MACE-MPA-0 (machine-learned potential) run on ordered InP0.75As0.25 [Amm2], -2% uniaxial deformation along [001] finished: V/N = 27.2 Å^3/atom
r2SCAN run on CdScAlTe4 [I-4] finished: directional harmonic mean hole mass ⟨1/mh*⟩⁻¹ = 1.113 m_0
PBEsol run on AlVS4 [I-4] finished: directional harmonic mean hole mass ⟨1/mh*⟩⁻¹ = 0.801 m_0
HSE06@PBE run on In2S3 [R-3c] finished: theoretical smallest valence-to-conduction band gap at the same k-point = 1.296 eV [lab value: In2S3 (β, I41/amd): smallest direct gap = 2.03 eV (300 K, optical)]